Crystal & Symmetry & System & Functional & Ge magnetic moment in the lowest-energy configuration [μB] & Defect relaxation volume in the ground state [Å3] & Minimum Ge-Si distance in the ground state [Å] & Minimum Ge-Nb distance in the ground state [Å] \\
\hline
NbSi2 (niobium disilicide) & P6222 & Ge interstitial migration & r2SCAN & 0 & 19.8 & 2.48 & 2.61 \\